Calculated properties

Formula	Case	Method	Remark	Result
monoclinic HfO2	Sc_Hf defect, charge +1, spin 1, about C1 symmetry, nucleus: O with 3 Hf at 2.04 to 2.14 Å, 2.71 Å from the atom with the most spin	DD-PBE0 on HSE06 geometries	a lower, rearranged state exists	isotropic ¹⁷O hyperfine coupling a -2.97 MHz; axial ¹⁷O hyperfine coupling b (A∥ = a + 2b) -3.56 MHz; quadrupole coupling eQVzz/h of ¹⁷O 0.67 MHz; net spin on the atom (in its Voronoi cell) 0.040 electrons
monoclinic Ga2O3	Bi_Ga defect, charge +1, spin 1/2, on the Ga site with 6 O at a mean 2.00 Å, about Cs symmetry, nucleus: O with 2 Ga at 1.84 Å and 1 Bi at 2.14 Å, 2.14 Å from the atom with the most spin	HSE06	-	isotropic ¹⁷O hyperfine coupling a -95.8 MHz; axial ¹⁷O hyperfine coupling b (A∥ = a + 2b) -19.3 MHz; quadrupole coupling eQVzz/h of ¹⁷O 6.86 MHz; field-gradient asymmetry η 0.11; net spin on the atom (in its Voronoi cell) 0.115 electrons; net s spin on the atom (in its PAW sphere) 0.011 electrons